Calculated properties

## La4Gd4Cu4ZrTiO20 (P-1)
r2SCAN+U results
volume: 13 Å3/atom